Computed values

DD-PBE0 on HSE06 geometries gives S on O's site next to Sn on Si's site in alpha-quartz SiO2 [P3221] (charge +3, spin 1/2, about C1 symmetry, nucleus: O with 1 S at 1.55 Å and 1 Si at 1.74 Å, 1.55 Å from the atom with the most spin) a ¹⁷O A_iso of -26.6 MHz, an A_dip(¹⁷O) (A∥ = A_iso + 2A_dip) of -26.5 MHz, an oxygen-17 quadrupole coupling constant (QCC) of -8.77 MHz and an integrated spin magnetization in the atom's Voronoi volume of 0.141 electrons.

LAK on r2SCAN geometries gives a Zn atom (bonded to 4 O; 3.52 Å from the defect) at an O vacancy with one H 2.1 Å away (charge -1; as H on metal; the missing O was bonded to 3 Ga; the metals nearest to the vacant site are Ga at 1.5 Å, Ga at 1.7 Å, Ga at 2.5 Å, Ga at 3.5 Å and Zn at 3.5 Å) in non-crystalline Ga-Zn oxide of metal composition Ga:Zn = 5:1 (remark: such values missed their lab check; a learned potential made the glass; metals trap two of the electrons) a ⁶⁷Zn NQCC (C_Q) of 41.7 MHz.

LAK on r2SCAN geometries predicts that a Ga atom (bonded to 4 O; 2.74 Å from the defect) at an O vacancy (charge +2; the missing O was bonded to 4 In; nearest metals In at 2.2 Å, In at 2.4 Å, In at 2.6 Å, Ga at 2.7 Å and In at 2.8 Å) in amorphous In-Ga-Zn oxide (In:Ga:Zn = 2:3:1) (remark: such values missed their lab check; a learned potential made the glass) has a ⁷¹Ga quadrupolar coupling constant C_Q of 18.7 MHz.

DD-PBE0 on HSE06 geometries predicts that the Ca_Al–Ge_Al pair in alpha-aluminium oxide (charge -1, spin 1/2, about C3 symmetry, nucleus: Al with 6 O at 1.84 to 1.99 Å, 3.51 Å from the atom with the most spin, mean of 3 alike) (remark: this charge is never the stable one; the isotropic part lacks core polarization) has a ²⁷Al isotropic hyperfine coupling constant of 6.85 MHz and a ²⁷Al dipolar hyperfine coupling b (A∥ = a_iso + 2b) of 0.66 MHz.

LC-ωPBE-D3(BJ)/SMD//B3LYP-D4 gives cleavage of the Si(OH)F-Si back bond (the Si-Si bond) by water with H3PO4 as helper on an edge of a ten-atom Si cluster capped with H, representing a Si(100) face, in aqueous solution (3 further explicit waters, etchant at 1 mol/L, associative path) (remark: this method missed its lab check; the change with temperature is unreliable) a common logarithm of the transition-state theory (TST) rate per bond per second in 1 molar etchant at 80 °C of -4.0 and a common logarithm of the transition-state theory (TST) rate per bond per second in 1 molar etchant at 160 °C of -2.9.

harmonic transition-state theory on rev-vdW-DF2 gives the reaction AlH(Cp)* → Al(Cp)* + H* on Al/Cu-terminated θ-CuAl2(101) (remark: this method missed its lab check on barriers; no saddle, as the path falls straight to the products) a log10 of the rate constant of the forward reaction in s⁻¹ at 200 °C of 10.6, a log10 of the rate constant of the forward reaction in s⁻¹ at 300 °C of 11.0, a log10 of the rate constant of the forward reaction in s⁻¹ at 400 °C of 11.3 and a log10(k_rev/s⁻¹) at 300 °C, per site at unit coverages of 9.2.

r2SCAN ΔSCF on r2SCAN+rVV10 geometries gives an F atom (in F4W; bonded to W; F-W 1.84 Å) of the adsorbed product of the step WF5* → WF4* + F* (earlier: WF6 dissociates at its bond to F) on clean monoclinic HfO2(-111) surface (coverage 0.76 per nm²) (remark: not checked against measurements; the product may have lower forms) a F 1s binding energy shift relative to F bonded to W in gas-phase WF6 of -2.31 eV, a F 1s CLS in the initial-state approximation, relative to F bonded to W in isolated WF6 molecules of -1.05 eV and a final-state contribution to the F 1s core-level shift relative to F bonded to W in gas-phase WF6 of -1.26 eV.

r2SCAN+rVV10 predicts that a gain peak (mostly the antisymmetric deformation of CH3 bonded to N) in the infrared difference spectrum (after less before, reacting groups only, field normal to the surface, 20 cm-1 line width) of the step SiMe3(NMe2) → SiMe3* + NMe2* on Mo(110) (clean) (1.1 nm² cell) (remark: not checked against measurements; the product may have lower forms) has an IR intensity gain per cell, expressed as a single line of equal peak height of 6.2 km/mol.

r2SCAN+rVV10 gives the etch step (*Ge)GeF3 + H2O(g) → *GeH + GeF3(OH)(g) (H2O breaking the last Ge-Ge back bond; once the site has reacted with 2 HF) on Ge(110) with a single hydrogen atom chemisorbed on each first-layer germanium atom (1.36 nm² cell) (remark: its k-points omit Γ, so the gap may be too wide) an energy of the highest occupied state of the initial slab, referenced to vacuum of -5.46 eV and a pre-reaction lowest unoccupied energy level of the slab with respect to vacuum of -3.72 eV.

TASK on r2SCAN+rVV10 geometries predicts that a polar Pca2_1 Hf0.5Zr0.5O2(111) slab between the (0001) faces of two ruthenium electrodes shorted together (6 cation planes thick, ordered alloy, hcp Ru strained to fit the film, abrupt single-domain model, polarization counted from cubic fluorite, with Mo in place of all the outermost cations and 1 O added for each outermost cation at its top interface, polarized away from the top interface) (remark: not checked against measurements) has a Δ(E_CBM − EF) at the top interface relative to the stoichiometric termination of 0.80 eV.

optB86b-vdW on r2SCAN geometries gives Rh diffusing interstitially in Ti (titanium) [No. 194] (remark: the same calculation in r2SCAN missed its lab check) an energy of the highest transition state relative to the substitutional impurity of 1.78 eV.

r²SCAN predicts that F at a vacancy of Cu near Cu on Al's site in intermetallic CuAl [No. 12] (replacing one 4i Al atom whose nearest neighbor is Cu at 2.43 Å, cell with β = 125°) (remark: not checked against measurements) has a formation energy relative to that of off-center F on Al's site, at the 4i Al site whose nearest neighbor is Cu at 2.43 Å of -0.33 eV.

DD-PBE0 on HSE06 geometries predicts that C_O in beta-gallia [No. 12] (charge -1, spin 1/2, on the O site with 3 Ga at a mean 1.87 Å, about Cs symmetry, nucleus: Ga with 1 C at 1.87 Å and 3 O at 1.87 to 1.91 Å, 1.87 Å from the atom with the most spin, mean of 2 alike) (remark: the isotropic part lacks core polarization) has an isotropic hyperfine parameter a(⁶⁹Ga) of -188 MHz and a Ga-69 dipolar hyperfine constant A_dip (A∥ = A_iso + 2A_dip) of 7.15 MHz.

G0W0@ωB97X-D3(BJ)//ωB97X-D3(BJ) gives gaseous TeBr2 (name: tellurium dibromide) (remark: not checked against measurements) a binding energy of the occupied level numbered 2 from the HOMO, degenerate sets counted once of 10.8 eV, a binding energy of the occupied level numbered 3 from the HOMO, degenerate sets counted once of 11.1 eV, a binding energy of the occupied level numbered 4 from the HOMO, degenerate sets counted once of 12.0 eV, a binding energy of the occupied level numbered 5 from the HOMO, degenerate sets counted once of 12.7 eV, a binding energy of the occupied level numbered 6 from the HOMO, degenerate sets counted once of 13.4 eV and a binding energy of the occupied level numbered 7 from the HOMO, degenerate sets counted once of 19.6 eV.

DD-PBE0 on HSE06 geometries predicts that Co_Ge in argutite (germanium oxide) (charge 0, spin 1/2, about D2h symmetry, nucleus: Ge with 6 O at 1.87 to 1.92 Å, 3.42 Å from the atom with the most spin, mean of 4 alike) has a ⁷³Ge quadrupolar coupling constant of 18.1 MHz and an integrated spin magnetization in the atom's Voronoi volume of 0.000 electrons.

HISS gives the Ag_Zn–V_O pair in ZnO (zinc(II) oxide) (net spin 1 μB at charge +2 and 0 μB at charge +1) (remark: such values missed their lab check) a vertical emission energy for recombination of a conduction band electron with the defect in charge state +2 of 1.78 eV and a vertical valence-band-to-defect transition energy, initial charge +2 of 1.68 eV.

PBE0-D3(BJ)//ωB97X-D3(BJ) gives the gas-phase dissociative ionization e⁻ + CoH(iPr-amd) → Co(iPr-amd)⁺ + H + 2 e⁻ (iPr-amd: N,N'-diisopropylacetamidinato) (remark: not checked against measurements) a thermochemical reaction threshold ΔE(0 K) of 8.77 eV.

r2SCAN+rVV10 gives a single Na adatom on the Ag(111) surface a shortest adatom–Ag bond length at the saddle point of the hop with the lowest activation energy of 2.90 Å, a height above the topmost atom of the clean surface at the saddle point of the lowest-barrier hop of 2.45 Å, a net Bader charge at the saddle point of the lowest-energy hopping path of 0.82 e and an absolute Hirshfeld spin moment of the adatom at the saddle point of the easiest hop of 0.00 Bohr magnetons.

ωB97M-V//ωB97X-D3(BJ) gives the protonolysis reaction Rh(CH3O)2F4(g) + CH3OH(g) → Rh(CH3O)3F3(g) + HF(g) an Eckart tunnelling correction κ for the highest-energy TS at 100 °C of 1, an Eckart tunnelling correction κ for the highest-energy TS at 200 °C of 1, an Eckart tunnelling correction κ for the highest-energy TS at 300 °C of 1 and an Eckart tunnelling correction κ for the highest-energy TS at 400 °C of 1.

HSE gives Mn_Nb in ferroelectric LN [No. 161] (with the pure elements as reservoirs) (remark: a hybrid suits this metal reservoir poorly; not checked against measurements) a formation energy with the Fermi level at midgap of 5.13 eV, a most stable charge state with the Fermi level at midgap of -1 e, a defect formation energy ΔHD,q (q = +2, EF = EV) of 3.91 eV, a defect formation energy ΔHD,q (q = +1, EF = EV) of 5.08 eV, a defect formation energy ΔHD,q (q = 0, EF = EV) of 6.32 eV and a defect formation energy ΔHD,q (q = -1, EF = EV) of 7.70 eV.

rev-vdW-DF2 gives atomic F on mixed-terminated (Al/Rh) RhAl(110) precovered with 6.9 Al(CH3) species per nm² (1.01 nm² cell) (remark: the surface itself rearranges; the layer rearranges into a higher form than its reference, and a lower one may exist) a smallest bond length between F of the adsorbate and Al of the surface of 1.72 Å.

HSE predicts that P on Si's site next to a vacancy of Si in 4H-SiC [P63mc] (on the hexagonal site of Si and the quasi-cubic site of Si, net spin 2 μB at charge +1 and 3 μB at charge 0, in a metastable form at charge +1) (remark: the same atoms are lower as another defect; may be a broken-symmetry spin state; the spin is unsure; such barriers missed their lab check, and real ones can be far lower) has a height of the crossing point above the initial-state minimum in the configuration coordinate diagram, hole capture at q = 0 of 0.22 eV and a Marcus barrier for hole capture in charge state 0 of 0.24 eV.

r2SCAN+rVV10 gives a shorted capacitor of polar (Pca21) ZrO2 (001) between Ti-ended TiN(111) electrodes (8 cation planes thick, rock-salt TiN strained to fit the film, abrupt single-domain model, polarization counted from cubic fluorite, with 1/2 O removed and 1/2 N added for each outermost cation at its top interface, polarized away from the top interface, planes counted from the interface that the polarization points away from) (remark: not checked against measurements) an out-of-plane polar cation–anion displacement δz in cation plane 2 of 0.23 Å, an out-of-plane polar cation–anion displacement δz in cation plane 3 of 0.24 Å, an out-of-plane polar cation–anion displacement δz in cation plane 4 of 0.25 Å, an out-of-plane polar cation–anion displacement δz in cation plane 5 of 0.25 Å, an out-of-plane polar cation–anion displacement δz in cation plane 6 of 0.24 Å and an out-of-plane polar cation–anion displacement δz in cation plane 7 of 0.23 Å.

HSE predicts that the Mg_Ga–Zn_Ga pair in GaN (gallium(III) nitride) (net spin 1 μB at charge -1 and 0 μB at charge -2) (remark: the pair isn't bound at some charges; such barriers missed their lab check, and real ones can be far lower) has a height of the crossing point above the initial-state minimum in the configuration coordinate diagram, electron capture at q = -1 of 0.94 eV, a Marcus-theory energy barrier to electron capture, initial charge -1 of 1.61 eV and a Marcus barrier for hole capture in charge state -2 of 0.17 eV.